Simulation summary

compound & space group & case & method & remark & result \\
\hline
Ag$_2$BeSnSe$_4$ & I$\bar{4}$2m & antisite Be on the Sn sublattice & HSE06 & further charges may be stable & trap level E$_t$ − E$_v$ (-2/-1) 0.69 eV; trap depth E$_c$ − E$_t$ (-2/-1) 0.03 eV \\
Si0.933Sn0.067 & Fd-3m & random alloy & r2SCAN & - & heat of mixing 38.2 meV atom⁻¹; ΔH$_{mix}$/[x(1 − x)] 0.615 eV per shared site; calculated density 2.70 g/cm3; relative volume deviation from Vegard's law -0.2 % \\
V$_4$Al$_{23}$ & P6$_3$/mmc & neutral missing Al atom, 12k site at (0.21, 0.42, 0.53), Al-rich conditions & r2SCAN & - & unrelaxed defect formation energy 0.89 eV; net moment change 0.0 Bohr magnetons \\
Bi6NbO12 & R-3 & (21-34) surface, ending in 4 O over Bi6NbO4 & r2SCAN & - & mean of the two principal surface stresses (tension positive) -0.5 N/m \\
α-SnSe & Pnma & antisite Se on the Sn sublattice & r²SCAN+rVV10 with HSE06 band edges & further charges may be stable & trap level E$_t$ − E$_v$ (-2/0) 0.67 eV; trap depth E$_c$ − E$_t$ (-2/0) 0.38 eV \\
CsSnS$_3$ & P$\bar{1}$ & neutral missing Cs atom, Cs-rich limit & r²SCAN+rVV10 & - & unrelaxed defect formation energy 4.55 eV; net moment change 1 Bohr magnetons \\
SrMgB$_2$O$_5$ & P2$_1$/c & - & r²SCAN with HSE06 band edges & only lower bounds & p-type doping limit above the VBM 0.83 eV; depth of the n-type pinning level below E$_C$ 1.14 eV \\
AgMg$_2$AlSe$_4$ & I$\bar{4}$2m & Cr incorporated on the Mg sublattice, growth conditions most conducive to defect formation & r²SCAN+rVV10 with HSE06 band edges & - & defect formation energy at mid-gap 1.20 eV \\
GaP$_{1-x}$As$_x$ (x = 0.255) & F$\bar{4}$3m & chemically disordered alloy & r2SCAN & - & heat of mixing 4.6 meV atom⁻¹; ΔH$_{mix}$/[x(1 − x)] 0.049 eV per shared site; calculated density 4.46 g/cm3; relative volume deviation from Vegard's law -0.1 % \\
Ag$_2$Zr(SeO$_3$)$_2$F$_2$ & Cmce & Al incorporated on the Zr sublattice & DD-RSH-CAM & further charges may be stable & acceptor ionization energy (-1/0) 1.74 eV; trap depth E$_c$ − E$_t$ (-1/0) 3.80 eV \\
γ-orthorhombic B & - & single vacancy, on the 4g position, fractional coordinates 0.33, 0.98, 0 & r²SCAN with HSE06 band edges & - & full width at half maximum of the emission band at 300 K for electron capture at charge +1 0.30 eV \\
Sr-hardystonite (Sr$_2$ZnSi$_2$O$_7$) & - & Li incorporated on the Zn sublattice & HSE06 & further charges may be stable & acceptor ionization energy (-1/0) 0.79 eV; trap depth E$_c$ − E$_t$ (-1/0) 5.02 eV \\
wurtzite BeSe & P63mc & Se vacancy & r²SCAN with HSE06 band edges & further charges may be stable & zero-phonon line for electron capture in charge state +1 2.41 eV; Franck-Condon shift d$_{FC}$ for capture of an electron by a center of charge +1 0.82 eV; mean phonon energy of the q → q − 1 electron-capture transition with q = +1 31 meV; Huang–Rhys factor S (lower bound, electron capture, q = +1) 26.1; classical barrier height E$_b$ for radiationless electron capture at defect charge +1 0.77 eV; photoluminescence peak energy for radiative recombination of a conduction-band electron with the defect in charge state +1 1.59 eV \\
VB$_2$O$_4$ & C2/c & (110)-oriented surface, O-terminated, with B beneath, from the bulk band edges & HSE06 & - & electron affinity χ 1.03 eV \\
Gd$_2$WO$_6$ & P2$_1$2$_1$2$_1$ & (120)-oriented surface, terminated by half a plane of O, with half a plane of O and O beneath, from the bulk band edges & r2SCAN & - & electron affinity χ 3.21 eV \\
Cr$_2$As & P4/nmm & (001)-oriented surface, Cr-terminated, with As beneath & r2SCAN & - & mean of the two principal surface stresses (tension positive) 0.9 N/m \\